At the r²SCAN+rVV10 level, K5LiBi2 [P63/mmc] shows an EFG Vzz (Li) of -0.29 ×10²¹ V/m², a η of the EFG at Li of 0.00, a size of the Li NMR quadrupolar coupling CQ of 0.277 MHz, a highest Li NQR frequency of 0.138 MHz, an EFG Vzz (Bi) of -3.54 ×10²¹ V/m² and a η of the EFG at Bi of 0.00.
According to r2SCAN meta-GGA, KGdPdO3 [C2/m] has an EFG Vzz (K) of -1.21 ×10²¹ V/m², a η of the EFG at K of 0.28, a size of the K NMR quadrupolar coupling CQ of 1.77 MHz, a highest K NQR frequency of 0.895 MHz, an EFG Vzz (Gd) of -10.9 ×10²¹ V/m² and a η of the EFG at Gd of 0.64.
According to r2SCAN meta-GGA, samarium arsenate [I4_1/a, no. 88] has an EFG Vzz (As) of 3.93 ×10²¹ V/m², a η of the EFG at As of 0.00, a size of the As NMR quadrupolar coupling CQ of 29.5 MHz, a highest As NQR frequency of 14.8 MHz, an EFG Vzz (O) of 13.5 ×10²¹ V/m² and a η of the EFG at O of 0.23.
At the r2SCAN meta-GGA level, LaCuZn11 [C2/m] shows an EFG Vzz (La) of 5.50 ×10²¹ V/m², a η of the EFG at La of 0.41, a size of the La NMR quadrupolar coupling CQ of 27.4 MHz, a highest La NQR frequency of 5.76 MHz, an EFG Vzz (Cu) of -1.13 ×10²¹ V/m² and a η of the EFG at Cu of 0.23.
At the r2SCAN meta-GGA level, PaTa3O10 [Fddd, no. 70] shows an EFG Vzz (Pa) of -28.2 ×10²¹ V/m² and a η of the EFG at Pa of 0.03.
According to r2SCAN meta-GGA, Pd8Al2Bi [Cm] has an EFG Vzz (Al) of 1.59 ×10²¹ V/m², a η of the EFG at Al of 0.70, a size of the Al NMR quadrupolar coupling CQ of 5.64 MHz, a highest Al NQR frequency of 1.57 MHz, an EFG Vzz (Bi) of -7.82 ×10²¹ V/m² and a η of the EFG at Bi of 0.79.
According to r2SCAN meta-GGA, CsRb2EuF6 [C2/m] has an EFG Vzz (Cs) of -7.67 ×10²¹ V/m², a η of the EFG at Cs of 0.13, a size of the Cs NMR quadrupolar coupling CQ of 0.636 MHz, a highest Cs NQR frequency of 0.136 MHz, an EFG Vzz (Rb) of 3.57 ×10²¹ V/m² and a η of the EFG at Rb of 0.99.
According to r2SCAN meta-GGA, Sc3Rh5Pd2P2 [I4/mmm, no. 139] has an EFG Vzz (P) of -0.80 ×10²¹ V/m² and a η of the EFG at P of 0.00.
According to r2SCAN meta-GGA, Cu7Ag [Fmmm] has an EFG Vzz (Ag) of -0.65 ×10²¹ V/m² and a η of the EFG at Ag of 0.07.
According to r2SCAN meta-GGA, Ca2AgBiS4 [Fmm2, no. 42] has an EFG Vzz (Ag) of -3.59 ×10²¹ V/m², a η of the EFG at Ag of 0.98, an EFG Vzz (Ca) of 0.66 ×10²¹ V/m², a η of the EFG at Ca of 0.04, a size of the Ca NMR quadrupolar coupling CQ of 0.655 MHz and a highest Ca NQR frequency of 0.140 MHz.
At the r2SCAN meta-GGA level, arsenopyrite-type rhodium diphosphide shows an EFG Vzz (Rh) of 7.80 ×10²¹ V/m² and a η of the EFG at Rh of 0.91.
At the r²SCAN+U level, Mn9Al2Si8O24(OH)8 [P-1] shows an EFG Vzz (Al) of 1.15 ×10²¹ V/m², a η of the EFG at Al of 0.75, a size of the Al NMR quadrupolar coupling CQ of 4.08 MHz and a highest Al NQR frequency of 1.13 MHz.
At the r²SCAN+rVV10 level, Ba4TaP4 [P4_2/nmc, no. 137] shows an EFG Vzz (Ba) of 3.72 ×10²¹ V/m², a η of the EFG at Ba of 0.01, a size of the Ba NMR quadrupolar coupling CQ of 21.2 MHz, a highest Ba NQR frequency of 10.6 MHz, an EFG Vzz (Ta) of 3.22 ×10²¹ V/m² and a η of the EFG at Ta of 0.00.
According to r2SCAN meta-GGA, ScW2Fe9 [R-3m, no. 166] has an EFG Vzz (Sc) of 2.97 ×10²¹ V/m², a η of the EFG at Sc of 0.00, a size of the Sc NMR quadrupolar coupling CQ of 15.8 MHz, a highest Sc NQR frequency of 3.39 MHz, an EFG Vzz (W) of 13.0 ×10²¹ V/m² and a η of the EFG at W of 0.00.
At the r2SCAN meta-GGA level, LiYPd2P2 [P-3m1] shows an EFG Vzz (P) of 1.89 ×10²¹ V/m² and a η of the EFG at P of 0.00.
According to r2SCAN meta-GGA, ScNiRu2Ga4 [R-3m, no. 166] has an EFG Vzz (Sc) of -0.73 ×10²¹ V/m², a η of the EFG at Sc of 0.00, a size of the Sc NMR quadrupolar coupling CQ of 3.88 MHz, a highest Sc NQR frequency of 0.831 MHz, an EFG Vzz (Ni) of 1.53 ×10²¹ V/m² and a η of the EFG at Ni of 0.00.